DFT results

Formula & Symmetry & Method & Remark & Magnetic moment [μB per atom] \\
\hline
Yb$_3$BiN & Pm$\bar{3}$m, no. 221 & DFT (r2SCAN) & - & 0.00 \\
Fe$_2$VBr$_6$ & P2/m, no. 10 & r2SCAN+rVV10 & the magnetic order is undecided & 1.22 \\
LiH$_2$PO$_4$ (lithium phosphate monobasic) & Fdd2, no. 43 & hybrid DFT (HSE06) & - & 0.00 \\
RbTaF6 & Cmcm & DFT (r2SCAN) & - & 0.00 \\
Mg$_3$Pb & Pm$\bar{3}$m, no. 221 & DFT (r2SCAN) & - & 0.00 \\
CrO (chromium monoxide) & Pm$\bar{3}$m, no. 221 & r2SCAN+U & the magnetic order is undecided & 0.00 \\
Cs$_2$TlSbCl$_6$ & R$\bar{3}$, no. 148 & r2SCAN+rVV10 & - & 0.00 \\
Li$_2$CaCO$_4$ & I$\bar{4}$2m, no. 121 & DFT (r2SCAN) & - & 0.00 \\
Li$_5$Fe$_2$H$_{13}$ & R$\bar{3}$, no. 148 & DFT (PBE) & - & 0.00 \\
Cu$_6$TaVS$_8$ & F$\bar{4}$3m, no. 216 & DFT (r2SCAN) & - & 0.00 \\
Cs2GeCl6 & Fm-3m & HSEsol & - & 0.00 \\
U$_5$C$_2$S$_2$ & R$\bar{3}$m, no. 166 & DFT (r2SCAN) & the magnetic order is undecided & 0.00 \\
Na$_5$MnO$_4$ & Pmn2$_1$, no. 31 & DFT (r2SCAN) & - & 0.00 \\
Cs$_2$NaLaP$_2$ & P$\bar{4}$m2, no. 115 & DFT (r2SCAN) & - & 0.00 \\
Na$_2$S$_2$O$_7$ (sodium disulfate) & C2, no. 5 & DFT (PBEsol) & - & 0.00 \\
NiMnVO4 & Imma & r2SCAN+U & - & 0.00 \\
CsCaBr$_3$ (caesium calcium bromide) & Cmcm, no. 63 & r2SCAN+rVV10 & - & 0.00 \\
CsCl-type PrZn & - & DFT (PBE) & 4f moments left out & 0.00 \\
GdB$_5$O$_9$ & P1, no. 1 & DFT (r2SCAN) & the magnetic order is undecided & 0.47 \\
Mn$_2$GeSiTe$_6$ & P31m, no. 157 & DFT (r2SCAN) & - & 0.80 \\
MgV$_4$S$_5$ & P$\bar{1}$, no. 2 & r2SCAN+rVV10 & - & 0.00 \\
Cs$_2$SnF$_6$ (cesium hexafluorostannate) & P$\bar{3}$m1, no. 164 & DFT (PBE) & - & 0.00 \\
Mn$_2$CrF$_6$ & P2$_1$, no. 4 & r2SCAN+rVV10 & - & 0.00 \\
Sc$_3$NiAl$_3$Si$_2$ & P$\bar{6}$2m, no. 189 & DFT (PBE) & - & 0.00 \\
Mg$_3$As$_2$Cl$_{12}$ & Cm, no. 8 & r2SCAN+rVV10 & - & 0.00 \\
NaLi$_2$TaO$_4$ & Pmn2$_1$, no. 31 & DFT (r2SCAN) & - & 0.00 \\
BaHgSn & P63/mmc & DFT (r2SCAN) & - & 0.00 \\
LiZrPtZn & F-43m & DFT (PBEsol) & - & 0.00 \\
Cs$_2$MnFeCl$_6$ & P$\bar{3}$m1, no. 164 & r2SCAN+rVV10 & - & 0.00 \\
Sr$_2$HoRuO$_6$ & P2$_1$/c, no. 14 & DFT (r2SCAN) & 4f moments left out & 0.00 \\
Ti$_7$AlH$_2$ & P4/mmm, no. 123 & DFT (r2SCAN) & - & 0.10 \\
Co$_8$H & P$\bar{3}$m1, no. 164 & DFT (r2SCAN) & - & 1.55 \\